1. NaLaTiO4 in P4/nmm, no spin: r2SCAN meta-GGA modulus of rigidity 55.2 GPa, Young's modulus E 144 GPa